First-principles data

At the ωB97X-D3(BJ) level, the gas-phase ligand-exchange TS for NiCl2 + Si2H6 → NiHCl + SiH3SiH2Cl (triplet path) shows a Mayer bond order for the additional inter-reactant Ni-H bond of 0.25, a Hirshfeld charge of the first reactant fragment of -0.11 e and a net spin population on the first reactant fragment of 1.80.